DFT results

## rhombohedral CuScTe₂ in R3m
r2SCAN+rVV10 results
root mean square atomic displacement (Cu, ∥ c, 298 K): 0.103 Å
u_rms of Cu perpendicular to c at 298 K: 0.124 Å
root mean square atomic displacement (Sc, ∥ c, 298 K): 0.093 Å
u_rms of Sc perpendicular to c at 298 K: 0.108 Å
root mean square atomic displacement (Te, ∥ c, 298 K): 0.092 Å
u_rms of Te perpendicular to c at 298 K: 0.100 Å